Calculated properties

GGA-PBE gives CsKPb2F6 (space group P4/mmm, #123) a formation energy of -2.47 eV atom⁻¹.

HSE predicts that SrGeO2(OH)2 (space group Cc, #9) has a computed band gap of 5.85 eV.

HSE predicts that LiSbS2 (space group C2/c) has a volume per atom of 21.5 Å³ per atom.

GGA-PBE predicts that BaCaGd2O5 (space group Cmcm) has a net magnetic moment μ of 0.00 μB/atom.

r²SCAN predicts that ThPtAl (space group Pnma, #62) has a net magnetic moment μ of 0.00 μB/atom.

r2SCAN+rVV10 gives EuBeF4 (space group I41/a, #88) a net magnetic moment μ of 1.17 μB/atom.

HSE predicts that PbHgO2F2 (space group Fdd2) has a computed minimum direct band gap of 1.24 eV.

r²SCAN gives Mn5As4 (space group P63/mcm, #193) a volume per atom of 16.4 Å³ per atom.

r2SCAN with independent particles and HSE06's gap, at 589 nm predicts that monoclinic Sr2ZnWO6 (gap: HSE06, wavelength: 589, thickness: 500) has a refractive index n at 589 nm (below the direct band gap) of 2.14 and a birefringence Δn at 589 nm for a photon energy below the direct gap of 0.008.

r²SCAN gives EuAsO4 (space group Cmcm, #63) a formation energy of -2.21 eV atom⁻¹.

r2SCAN+rVV10 gives Pt3Se2Br2 (space group Immm, #71) a ρ_calc of 9.10 g/cm³, an E_hull (compound itself excluded from the hull) of 27 meV atom⁻¹ and a cohesion energy of 4.15 eV atom⁻¹.

r²SCAN predicts that V2P (space group Pnma, #62) has a formation energy of -0.87 eV atom⁻¹.

r²SCAN gives K2TcO3 (space group C2/m) a computed minimum direct band gap of 1.69 eV.

r²SCAN gives Fe7Pd5 (space group P4/mmm, #123) a formation energy of -0.09 eV atom⁻¹.

GGA-PBE predicts that Li8Al4As (space group R3m, #160) has a formation energy of -0.31 eV atom⁻¹.

r²SCAN predicts that TiPdBe (space group Pnma, #62) has a B0 of 158 GPa.

r2SCAN+U predicts that K2LiMnF6 (space group I4/mmm, #139) has a volume per atom of 12.8 Å³ per atom.

r2SCAN+rVV10 gives ordered Cs0.5Na0.5Te (space group P63/mmc, #194) a ρ_calc of 3.91 g/cm³, an E_hull (compound itself excluded from the hull) of 105 meV atom⁻¹ and a cohesion energy of 2.61 eV atom⁻¹.

r2SCAN+U+rVV10 predicts that K3CoO3Br (space group P63/m, #176) has a volume per atom of 20.5 Å³ per atom.

r²SCAN predicts that AgSbF8 (space group C2/m, #12) has a formation energy of -1.88 eV atom⁻¹.

r²SCAN predicts that Ca2MnPdSi (space group Cmcm, #63) has a ρ_calc of 4.10 g/cm³, an E_hull (compound itself excluded from the hull) of 22 meV atom⁻¹, a cohesion energy of 3.81 eV atom⁻¹ and a D(EF) of 0.23 per eV per atom.

r2SCAN+U gives MnZrO3 (space group R3c, #161) a ρ_calc of 5.28 g/cm³ and an E_hull (compound itself excluded from the hull) of 28 meV atom⁻¹.

GGA-PBE gives CsIrSe2 (space group R3m, #160) a formation energy of -0.57 eV atom⁻¹.

GGA-PBE gives Ti4AuZn3 (space group Im-3m, #229) a formation energy of -0.20 eV atom⁻¹.